Calculated properties

formula, space group, functional, average DOS within approximately ±0.2 eV of the Fermi level [states/eV per atom], G_VRH [GPa], E_VRH [GPa], single-crystal elastic constant C11 [GPa], single-crystal elastic constant C12 [GPa], single-crystal elastic constant C13 [GPa]
ScZrBi, P4/nmm, PBEsol, 0.920, 29.10, 78.24, 97.16, 75.83, 65.56